Computed values

compound; symmetry; case; functional; remark; result; measured
HfSn3O8; P2/m; N substituting for O (site 3 of 4), 6.25% N; LDA; -; "calculated maximum gap around the Fermi energy 0.522 eV; calculated electronic gap between occupied and empty levels 0.522 eV"; -
Lu1 O7 Sc1 Si2; No. 5; neutral O vacancy defect (Vac_{O}) (site 2 of 4), 33-atom simulation cell; PBE; -; "calculated maximum gap around the Fermi energy 2.992 eV; calculated electronic gap between occupied and empty levels 2.992 eV"; -
cubic gallium phosphide; -; -; PBE+D3(BJ); -; "calculated maximum gap around the Fermi energy 1.585 eV; calculated electronic gap between occupied and empty levels 1.585 eV"; band gap = 2.26 eV (zinc blende, indirect)
Sc2GaAlO6; Cm; neutral Sc vacancy (6-fold site), 30-atom cell; r²SCANh; -; "calculated maximum gap around the Fermi energy 3.104 eV; calculated electronic gap between occupied and empty levels 1.505 eV; cell spin magnetic moment 3 μB; maximum local spin moment 0.783 μB"; -
rhombohedral antimony telluride; -; I-on-Te substitution (I_{Te}) (3-fold site), 1 of 21 replaced; r²SCAN+D3(BJ); -; "calculated maximum gap around the Fermi energy 0.373 eV; calculated electronic gap between occupied and empty levels 0.000 eV"; undoped Sb2Te3 (tetradymite, R-3m): band gap = 0.3 eV (298 K)
Pb2STe; R-3m; -; PBE; -; "calculated maximum gap around the Fermi energy 0.626 eV; calculated electronic gap between occupied and empty levels 0.626 eV"; -
tellurium monoiodide (TeI); -; Cl-on-I substitution (Cl_{I}) (2-fold site) in a sheet, 1 of 16 replaced; HSE03; -; "calculated maximum gap around the Fermi energy 1.371 eV; calculated electronic gap between occupied and empty levels 1.371 eV"; -
In1 N3 Sc1 Y1; No. 156; neutral Sc vacancy defect (Vac_{Sc}) (site 2 of 2), 36-atom simulation cell; PW91; doubtful: the moment doesn't fit the electron count, so bands are partly filled on this k-mesh; "calculated maximum gap around the Fermi energy 1.668 eV; calculated electronic gap between occupied and empty levels 0.000 eV"; -